First-principles data

| Compound | Space group | System | Method | Remark | Result |
|---|---|---|---|---|---|
| amorphous multicomponent oxide with In, Ga and Zn cations in a mole ratio of 1:3:6 | - | O atom (neighbours Ga at 1.82 Å (which has 3 O), Ga at 1.87 Å (4 O), Zn at 2.04 Å (4 O); 1.71 Å from the defect) at an O vacancy holding one H (charge 0; as H on metal; the missing O was bonded to 2 Ga and 1 Zn; nearest metals Ga at 1.7 Å, Zn at 2.0 Å, Ga at 2.3 Å, Zn at 3.2 Å and Ga at 3.3 Å) | r²SCAN | not checked against measurements; a learned potential made the glass; this form is never the stable one in HSE06 | ¹⁷O isotropic hyperfine coupling constant -28.3 MHz; principal value of A(¹⁷O) with the smallest magnitude -16.1 MHz; principal value of A(¹⁷O) with the second-largest magnitude -16.3 MHz; ¹⁷O hyperfine principal value (largest in magnitude) -52.6 MHz |
| oxidation of the Si-H bond of Si(SiH3)F2-H by peracetic acid in HF-containing aqueous solution, Si(SiH3)F2-H modelling Si | - | 3 additional explicit water molecules, 1 M preassociated etchant, stepwise oxidation | PBE0-D3(BJ)/SMD//B3LYP-D4 | this method missed its lab check; in ωB97M-V/SMD it lies below a neighboring minimum, so is no barrier from that side | Gibbs activation energy ΔG‡ of TS1 measured from the separate reactants (3 H transfers with formation of the Si-O bond, 25 °C) 32.2 kJ/mol |
| amorphous multicomponent oxide with In, Ga and Zn cations in a mole ratio of 3:1:1 | - | In atom (bonded to 6 O at 2.12 to 2.29 Å), melt-quench model no. 5, without defects | r²SCAN | such values missed their lab check, which had only other elements; a learned potential made the glass | ¹¹⁵In nuclear quadrupole coupling constant (C_Q) -133 MHz; EFG asymmetry parameter η 0.32 |
| chlorinated m-HfO2(-111) with 9.2 Cl/nm² | - | reaction Hf* + 4 Cl* + 3 Hdmae(g) → Hf vacancy + HfCl(dmae)3(g) + 3 HCl(g) (dmae = 2-dimethylaminoethoxide) at a top Hf atom (originally bonded to 4 O and 3 Cl), 1.31 nm^2 surface supercell | ωB97M-V//r²SCAN+rVV10 | r2SCAN+rVV10 missed its lab check on which materials etch; includes the strain of a crowded layer; may include a rearrangement of the surface | ΔE_rxn per atom removed (overall reaction) 0.95 eV |
| otherwise hydrogen-terminated Ge(001) 2x1 surface | - | reaction C2H5* → H* + C2H4(g) (β-hydride elimination; the group's β H atom goes to the Ge atom that bore the alkyl) at the two atoms of one dimer (Ge-C2H5 and Ge-H), periodic surface cell, 2.56 nm² | rev-vdW-DF2//r²SCAN+rVV10 | not checked against measurements; a lower path may exist; other bonds change too | ΔE‡ 3.04 eV; reverse activation barrier measured from the adsorbed final state 0.82 eV |
| diamond cubic silicon | - | Bi–N defect pair (Bi_Si–N_i), overall spin moment 1 μB when the defect charge is +1, 0 μB when it is 0 | HISS | such values missed their lab check | photon energy of vertical emission on electron capture at charge +1, if radiative 0.33 eV; vertical photoionisation energy for electron release from charge state 0 1.26 eV; classical (Franck-Condon) emission energy for radiative hole capture at charge 0 0.16 eV; vertical absorption energy for exciting a valence band electron to the defect at charge +1 1.09 eV |
| solid TiZr(C5H11NO2)3(C3H7O)2 (C5H11NO2 has SMILES CN(CC[O-])CC[O-], C3H7O has SMILES CCC[O-]) | - | molecular crystal, space group C2/c, 4 formula units per primitive cell, an ordered model of a disordered crystal | r²SCAN-D4//rev-vdW-DF2 | the same calculation in rev-vdW-DF2 missed its lab check on differences between like compounds | ΔE_sub (static, no vibrations) 156.6 kJ/mol; sublimation enthalpy at 298 K, estimated as the static lattice energy magnitude minus 2RT 151.6 kJ/mol; static sublimation energy (D4 dispersion term only) 101.2 kJ/mol |
| protonolysis channel of the gas-phase Co(CH2CHCH2)(CO)3 + HN(CH3)2 reaction leading to Co(N(CH3)2)(CO)3 + CH3CHCH2 | - | - | ωB97M-V//ωB97X-D3(BJ) | this method missed its lab check on activation energies | enthalpy of activation at 298 K (singlet pathway, from separated reactants) 103.5 kJ/mol |
| 0.5 ML O(3-fold hollow)/W(110)-(2×1) | - | Cl atom (bonded to 3 W of the surface) of reacted MoO2Cl2 (split into ClMoO2 (on W) and Cl (on W)), adsorbate coverage of 0.88 per nm² | PBEsol ΔSCF on r²SCAN+rVV10 geometries | not checked against measurements; other products may be lower | ΔBE(Cl 2p3/2) vs. Cl bonded to Mo in MoO2Cl2(g) (adsorbate-free surface work function Φ added) -2.15 eV |
| polar Pca2₁ HfO2 containing Mg on 6.25% of cation sites together with compensating O-site vacancies on 3.12% of O sites | - | ε_biax = -2%, (111) film, one Hf30Mg2O62 SQS, monodomain, axes: 1 long, 3 along P (P = 0 in fluorite) | GGA-PBEsol | not checked against measurements | clamped-film piezoelectric coefficient d33,f along the film normal -2.89 pm/V |
| a bilayer of PtSSe (S-Pt-Se from the bottom) on PtSe2 in AbC AcB stacking | - | sites lettered from the bottom, anions in capitals, strained to a common lattice | LDA | not checked against measurements | calculated E_g 0.41 eV |
| BaF2 | Fm-3m | fluorite-type structure, in shear on (001) along [100], other stresses relaxed | GGA-PBEsol | - | τ_true(γ = 21%) 5.33 GPa; τ_true(γ = 24.5%) 6.12 GPa; τ_true(γ = 28%) 6.76 GPa |
| a single Na adatom on Pt(100) | - | - | transition-state theory on PBEsol with r²SCAN+rVV10's prefactor | the same calculation in r2SCAN+rVV10 missed its lab check on barriers; only a scale, as the barrier is under 3 kT | hopping rate per path in the easiest direction at 400 °C 1.4e+11 s⁻¹ |
| SiH2Cl2/m-ZrO2(-111), hydroxylated (terminal OH: 2.3 nm⁻², bridging OH: 2.3 nm⁻², H2O: 2.3 nm⁻²) | - | 0.75 intact molecules per nm² | RPBE-D3//r²SCAN+rVV10 | not checked against measurements; partly dissociated, with a bond stretched by over 18%; at best metastable, as a reacted form is lower in r2SCAN+rVV10; a bond of the surface opens | adsorption energy E_ads (negative = exothermic) -1.04 eV |
| wurtzite beryllium oxide | P6_3mc | Cl replacing O, q = +1 | HSE06 (partly with r²SCAN force constants) + T-matrix | not checked against measurements; the defect's scattering is probably a little low; a charged defect's resonance can depend on the cell's size | lowest-lying phonon scattering resonance frequency, phase-shift derived, sharp or broad 7.9 THz |
| Mn incorporated on the Si sublattice at the CoSi2/3C-SiC coincidence interface (both crystals (111)-oriented and Si-terminated) | - | 1 solute per 1.10 nm², 9:13 surface unit cell match, twist angle 13.9°, SiC strain 1.5% and 1.5% | RPBE | not checked against measurements; an idealized interface, with no sites tried inside the SiC | segregation energy at the most stable site, relative to a substitutional site in bulk CoSi2 (negative = favorable segregation) -0.37 eV |